ZnIn2SeS3 (P2/m), electrons / r²SCAN+SOC / Seebeck coefficient at 300 K (doping 1e+18 per cm³): -282 μV/K / Seebeck coefficient at 300 K (doping 1e+19 per cm³): -116 μV/K / Seebeck coefficient at 300 K (doping 1e+20 per cm³): -70 μV/K / Seebeck coefficient at 300 K (doping 1e+21 per cm³): -41 μV/K
Cr$_2$Mg$_3$Si$_3$O$_{12}$ (Ia$\bar{3}$d), at 300 K / r²SCAN+U / frequency below which heat is carried (50%): 93 cm-1 / frequency below which heat is carried (90%): 447 cm-1